DD-RSH-CAM predicts that a Pb$_\text{Hf}$ center in zircon-type hafnium silicate (remark: a charge may not be stable) has a full width at half maximum of the emission band at room temperature for hole capture at charge -1 of 0.77 eV.

r2SCAN predicts that a Zn atom (bonded to 4 O; 2.49 Å from the defect) at interstitial H (charge +1; as a hydroxyl; nearest metals Zn at 2.3 Å, Zn at 2.4 Å, Zn at 2.5 Å, Zn at 2.5 Å and Zn at 2.8 Å) in amorphous In-Zn oxide (In:Zn = 1:5) (remark: such values missed their lab check; a learned potential made the glass) has a ⁶⁷Zn quadrupole coupling C_Q (eQV_zz/h) of 22.9 MHz and an asymmetry parameter η of the electric field gradient tensor of 0.81.

r2SCAN+rVV10 gives a gain peak (mostly the antisymmetric C-H stretch of CH3 bonded to Si) in the infrared difference spectrum (after less before, reacting groups only, field normal to the surface, 20 cm-1 line width) of the step O-H* + SiMe3(OMe) → O-SiMe2(OMe)* + CH4 on α-cristobalite SiO$_2$(101) slab bearing 4.9 single silanols (≡Si-OH) per square nanometer of surface (1.6 nm² cell) (remark: not checked against measurements; the product may have lower forms) an increase in I$_{IR}$ per cell, reported as one line of the same peak amplitude of 9.1 km/mol.

r2SCAN+rVV10 gives a C atom (bonded to H, 2 C and Co; one of 5 alike) of intact adsorbed CoCp(CO)2 on bare monoclinic ZrO2(-111) (coverage 0.75 per nm²) an internuclear distance of the carbon-hydrogen bond of 1.08 Å, a shortest C–C bond length of 1.41 Å, a d$_{max}$(C–C) of 1.43 Å, an internuclear distance of the carbon-cobalt bond of 2.08 Å and a height along the surface normal, measured from the adsorbate-free slab's topmost heavy atom of 3.7 Å.

rev-vdW-DF2 gives the reaction Ru(EtCp)2* → Ru(EtCp)* + (EtCp)* on Al-terminated RuAl(100) precovered with 13.6 H per nm² (1.61 nm² cell) (remark: this method missed its lab check on clean surfaces' barriers; DFT didn't follow the whole path) an E$_a$ from the adsorbed reactant of 1.39 eV.

HSE06+D3(BJ) predicts that Mo_Al near the interface of monolayer MoS$_2$ capped with amorphous Al$_2$O$_3$ (2.3 Å into the amorphous Al2O3 from interface 1, at a site bonded to 4 O) (remark: one site in one model) has a total spin magnetic moment (q = 0) of 3 μB, a Mo–O bond length, the shortest bond of the Mo atom, in charge state 0 of 1.994 Å, a Q(Mo) from IAO analysis, charge state 0 of 1.43 e and a highest Hirshfeld atomic spin density, on Mo, q = 0 of 2.43 μB.

r2SCAN+rVV10 predicts that the polar Pca2₁ phase of HfO$_2$ with 6.25 cat.% Gd and compensating vacancies on 1.56% of O sites ((001) film at -3% biaxial strain, one quasi-random Hf30Gd2O63 cell, uniform polarization reversal with oxygen crossing the cation planes, through Pbcm) (remark: not checked against measurements) has a switching barrier E$_b$ of 122.1 meV per formula unit, an energy difference between the reversed and initial states at fixed dopant positions of 3.0 meV per formula unit and a half the switched polarization along c of 65.8 μC cm⁻².

DD-r2SCAN gives the H$_\text{i}$–Sc$_\text{Hf}$ center in HfO$_2$ (hafnium oxide) (Pca2$_1$) (in its lowest form at each charge) (remark: not checked against measurements) a P$_{min}$ (q = -2, E$_F$ at VBM), lowest principal value of the elastic dipole tensor P$_{ij}$ (P > 0 for expansion) of -0.8 eV, a middle eigenvalue of the elastic dipole tensor, charge state -2, E$_F$ at the valence band maximum (positive for lattice expansion) of 8.5 eV and a P$_{max}$(q = -2, E$_F$ = E$_{VBM}$), largest eigenvalue of the elastic dipole tensor (positive = expansion) of 13.5 eV.

HISS gives a Si dangling bond (backed by two Si and one Ge, a model of the Pb1 centre) near the interface of SiO2 on Si0.75Ge0.25(001) strained to Si (1.0 Å into the Si0.75Ge0.25 from interface 1, total charge 0, reaction: Si-H + NH3 → Si-NH2 + H2) (remark: one path at one site in one model; the bonds that change differ from those named; an end point may not be fully relaxed; the path dips below its start; not checked against measurements) an initial-state energy E$_{IS}$ referenced to the isolated neutral passivated dangling bond and NH$_3$(g) of 0.00 eV.

r2SCAN on r2SCAN+rVV10 geometries gives an O atom (in HO3; bonded to O, and to Ge of the surface) of reacted O3 (turned into HO3 (with H from the slab, on Ge)) on H–Ge(100)(2×1) with one Ge–H bond per dimer atom (coverage 0.78 per nm²) (remark: other products may be lower) a Bader atomic charge q(O) in the electronic ground state of -0.58 e.

RPBE//r2SCAN+rVV10 predicts that the reaction HBr(g) → Br(surface) + 1/2 H2(g) on W(110) surface carrying 1.2 adsorbed bromine atoms per nm², with no termination before adsorption (0.85 nm² cell) (remark: r2SCAN+rVV10 missed its lab check) has an integral reaction energy at this coverage, averaged from zero coverage of -1.67 eV.

r2SCAN gives the O$_\text{i}$–Hf$_\text{In}$ center in InGaZnO$_4$ (IGZO) (P2/m) (with its cations ordered, on the In site with 6 O neighbours at a mean 2.19 Å, net spin 0 μB at charge +1 and 1 μB at charge 0, in a metastable form at charge +1) (remark: one charge is never the lowest (negative U)) a mass-weighted displacement ΔQ between charge states +1 and 0 of 4.34 amu^½ Å and a largest atom displacement on changing charge state, +1/0 of 0.33 Å.

transition-state theory on ωB97M-V//r2SCAN+rVV10 gives the etch step (*Ge)GeF3 + HF(g) → *GeH + GeF4(g) (HF breaking the last Ge-Ge back bond; once the site has reacted with 2 F2) on (100)-(2×1) Si$_{0.5}$Ge$_{0.5}$ with one F on each dimer atom (1.22 nm² cell) (remark: r2SCAN+rVV10 missed its lab check on barriers; one random arrangement of the alloy) a log10 of the rate per vacant site in s⁻¹ for barrier crossing from the gas phase, 1 Torr and 25 °C of -26.4, a log10 of the rate per vacant site in s⁻¹ for barrier crossing from the gas phase, 1 Torr and 250 °C of -14.1, a log10 of the rate per vacant site in s⁻¹ for barrier crossing from the gas phase, 1 Torr and 600 °C of -7.5, a log10 k (k in s⁻¹) at 25 °C, starting from the adsorbed state of -23.3, a log10 k (k in s⁻¹) at 250 °C, starting from the adsorbed state of -8.1 and a log10 k (k in s⁻¹) at 600 °C, starting from the adsorbed state of 0.0.

RPBE on rescaled rev-vdW-DF2 geometries gives a subsurface H interstitial at the Ir(211) stepped surface (the most weakly bound atom of an adsorbed layer of 15.1 H atoms/nm² (11 per cell), with the others left on the surface, most stable site 2.15 to 4.3 Å deep) (remark: the same calculation in rev-vdW-DF2 missed its lab check on pure metals) an energy referenced to hydrogen adsorbed on the surface of 1.40 eV.

harmonic transition-state theory on optB88-vdW//rev-vdW-DF2 predicts that the reaction of adsorbed BH$_3$ with adsorbed I to give adsorbed BH$_2$ and adsorbed HI on Mo(110) pre-covered with 6.2 I atoms per nm² (1.12 nm² cell) (remark: the same calculation in rev-vdW-DF2 missed its lab check on clean surfaces' barriers; the barrier may be too high, as the path starts above the reactants' lowest state) has a log10 of the forward rate coefficient in s⁻¹ per surface site at 200 °C, for unit coverages of the reactants of -7.2, a log10 of the forward rate coefficient in s⁻¹ per surface site at 300 °C, for unit coverages of the reactants of -3.5, a log10 of the forward rate coefficient in s⁻¹ per surface site at 400 °C, for unit coverages of the reactants of -0.8 and a log10 of the reverse reaction rate per site in s⁻¹ at unit coverages and 300 °C of 10.6.

PBEsol gives anatase TiO2 with 1 P for Ti and 1 N for O in 16 formula units (lowest arrangement found, stress-free, space group P1, the ideal anatase cell's axes a ≤ b, single domain at 0 K and fixed strain) (remark: the same calculation in r2SCAN+rVV10 missed its lab check; the cell is polar, so this may be a frozen ferroelectric's response) a b-axis relative permittivity between −1 and +1 MV/cm of 54.9, a polarization change ΔP along b under a field of 1 MV/cm applied in the stiffer sense of 4.69 μC cm⁻², an energy storage density at 1 MV/cm along b, in the stiffer direction of 2.31 J/cm³, an induced dipole moment per unit volume at 1 MV/cm along the dielectrically softer sense of b of 4.85 μC cm⁻² and a stored energy density ∫E dP from 0 to 1 MV/cm along b, on the softer side of the P–E curve of 2.42 J/cm³.

RPBE at r2SCAN's lattice gives a Na$_\text{Ga}$ center in hexagonal gallium nitride (charge -1, Cs but nearly C3v symmetry, local vibrational mode: the 2nd highest of 8, mostly of atoms other than the defect's Na) (remark: may lie within the host's longitudinal optical band) a mode frequency (harmonic) of 735 cm⁻¹.

r2SCAN+rVV10 predicts that initially bare α-Al2O3(1-102), after replacing 6.6 O per nm² by S (1.22 nm² cell) (remark: a rebuilt layer, which a real surface needn't reach) has a mean Bader charge of lifted surface Al bonded to 3 S from the added atoms, before modification of 2.58 e, a mean Bader charge after the modification, lifted surface Al bonded to 3 S of the added atoms of 2.43 e, a mean interatomic distance r(Al–O) in the unmodified structure for back bonds that remain intact when surface Al binds 3 added S and is lifted of 1.986 Å and an average length of the remaining back bonds to O on the modified surface, for lifted surface Al binding 3 added S of 1.918 Å.

r2SCAN gives the O$_\text{i}$–C$_\text{i}$ center in 4H-silicon carbide (4H polytype, charge -2, C1 symmetry, atom: the defect's C, with 1 O, 1 C and 2 Si as neighbours) a highest single-atom vibrational wavenumber with all other atoms frozen of 1117 cm⁻¹, a single-atom vibrational frequency along the axis of intermediate stiffness with all other atoms frozen of 828 cm⁻¹ and an Einstein wavenumber along the softest principal axis (all other atoms fixed) of 669 cm⁻¹.

TASK on r2SCAN+rVV10 geometries gives a wurtzite-phase Al$_{0.67}$Sc$_{0.33}$N(0001) layer between two platinum (111) contacts held at the same potential (8 cation planes thick, ordered alloy with zigzag chains of the rarer cation, fcc Pt strained to fit the film, abrupt single-domain model, with Ru in place of the metal of the electrode's first plane at its top interface, polarized toward the top interface) (remark: not checked against measurements) a ΔΦ$_B$,n,top relative to the unmodified interface of -0.46 eV.

TASK on r2SCAN geometries predicts that bulk AlAs (F-43m) in which Si substitutes for 6.25% of the As (N_Si = 1.4×10²¹ cm⁻³) (periodic array of neutral dopants, at the undoped r2SCAN lattice, no spin-orbit coupling) (remark: not checked against measurements) has a hole Fermi energy measured down from the top of the valence band of 0.176 eV and a distance of the Fermi level below the bottom of the conduction band of 2.406 eV.

rev-vdW-DF2 gives ZrS$_2$ under PtSSe (Se-Pt-S from the bottom), AbC BaC-stacked bilayer (sites lettered from the bottom, anions in capitals, strained to a common lattice) (remark: not checked against measurements) a valence-band maximum (VBM) vs. vacuum above the slab of -6.558 eV and a CBM vs. vacuum (top surface) of -6.308 eV.

PBE0-D3(BJ)//ωB97X-D3(BJ) predicts that the gas-phase dissociation Ti(GeH3)(NMe2)3 → Ti(GeH3)(NMe2)2 + NMe2 (remark: not checked against measurements) has a BDE at 0 K of 3.45 eV.

r2SCAN+rVV10//rev-vdW-DF2 predicts that Si$_2$Cl$_6$(ad) → 2 SiCl$_3$(ad) on Si-terminated Mo$_3$Si(110), precovered with 17.7 Mo per nm² (1.35 nm² cell) (remark: the same calculation in rev-vdW-DF2 missed its lab check on clean surfaces' barriers; only an estimate, as no saddle converged; a reactant or product has no intact minimum) has a transition-state level on the energy profile, with the gas-phase reactant as zero of -1.63 eV.

r2SCAN+rVV10 gives the reaction Si-O + CH3OH → Si-OCH3 + H-O of one molecule with one Si-O bond in OSG (SiCOH) with one methyl group per three Si atoms (modeled as Si$_{30}$C$_{10}$O$_{55}$H$_{30}$) (at one 1.63 Å bond picked for a low product, with the attacked Si bonded to 3 O and 1 C, and the leaving O to 2 Si at an angle of 151° to the bond, at the transition state) (remark: the glass is a bond-switching model) a Bader effective charge of the Si being attacked of 3.16 e, a Bader charge on the leaving O atom of -1.57 e, a net atomic charge of the molecule's O from Bader analysis of -1.33 e and an atoms-in-molecules (AIM) net charge of the transferred hydrogen of 0.66 e.

r2SCAN+rVV10 gives SiH$_2$I$_2$ on fluorinated TiO$_2$(101) (anatase) carrying 5.2 terminal F and 5.2 bridging F per square nanometre (coverage 0.86 per nm², intact) (remark: at best metastable, as a reacted form is lower in r2SCAN+rVV10) a deformation energy of the surface of 0.01 eV, a ΔE$_{def}$ of the adsorbate of 0.00 eV, an interaction energy of adsorbate and substrate frozen in their adsorbed geometries of -0.45 eV, a dispersion component of the adsorption energy from the nonlocal correlation functional of -0.33 eV, a ΔZPE of adsorption of 0.01 eV and a highest adsorbate harmonic frequency of 2269 cm⁻¹.

r2SCAN with a full core hole predicts that an O atom (of a hydroxyl; neighbours Ga at 1.85 Å (which has 4 O), Zn at 2.00 Å (4 O), Zn at 2.32 Å (5 O); H at 1.002 Å; 1.0 Å from the defect) at interstitial H (charge +1; as a hydroxyl; nearest metals Zn at 2.2 Å, Ga at 2.5 Å, Zn at 2.5 Å, Zn at 2.9 Å and Ga at 3.0 Å) in a-Ga-Zn-O (cation ratio Ga:Zn = 1:2) (1 eV broadening, energy scale calibrated to ZnO's measured peak) (remark: not checked against measurements; a learned potential made the glass) has a σ$_{peak}$ of the O K-edge absorption (single peak) of 1.52 Mb.

HSE06 predicts that an Os$_\text{Cd}$ center in sphalerite-type cadmium telluride (net spin 2 μB at charge 0 and 3 μB at charge -1) (remark: the spin is unsure) has a mass-weighted displacement ΔQ between charge states 0 and -1 of 4.51 amu^½ Å and a largest atom displacement on changing charge state, 0/-1 of 0.16 Å.

ωB97X-D3(BJ) predicts that the saddle point for the gas-phase IrCl(CO)$_3$ + Si$_2$H$_6$ → IrH(CO)$_3$ + SiH$_3$SiH$_2$Cl ligand-exchange reaction (singlet path, step 1 of 2) has a d(Si–Cl) for the bond formed by the reaction of 3.11 Å and a silicon-chlorine bond order from Mayer analysis for the bond that the reaction forms of 0.03.

r2SCAN gives the P$_\text{S}$–C$_\text{S}$ center in 2H-molybdenum disulfide (P6$_3$/mmc) (2H polytype, at the measured lattice, charge -1, C3v symmetry, atom: the defect's P, with 1 C and 3 Mo as neighbours) a highest single-atom vibrational wavenumber with all other atoms frozen of 339 cm⁻¹, a single-atom vibrational frequency along the axis of intermediate stiffness with all other atoms frozen of 330 cm⁻¹ and an Einstein wavenumber along the softest principal axis (all other atoms fixed) of 328 cm⁻¹.

ωB97M(2) with measured sublimation enthalpies and rev-vdW-DF2's formation energy of the solid gives the reaction 2 Co(iPr-amd)2(g) + SiHCl3(g) + H2(g) → Co2Si(s) + 3 HiPr-amd(g) + CH3CH(CH3)NCCH2(g) + CH3CN(g) + 1/2 C2H4(g) + 3 HCl(g) (HiPr-amd: N,N'-diisopropylacetamidine, iPr-amd: N,N'-diisopropylacetamidinate) (remark: the same calculation in ωB97M-V missed its lab check) a ΔH$_r$ at 298 K of 2.51 eV.

LAK on r2SCAN geometries gives an O atom (bonded to 4 In; 3.71 Å from the defect) at an O vacancy holding one H (charge +1; as H on metal; the missing O was bonded to 2 In and 1 Ga; nearest metals Ga at 1.9 Å, In at 2.1 Å, In at 2.2 Å, In at 3.4 Å and In at 3.6 Å) in a-In-Ga-O (cation ratio In:Ga = 2:1) (remark: such values missed their lab check; a learned potential made the glass) a C_Q(¹⁷O) of 2.48 MHz.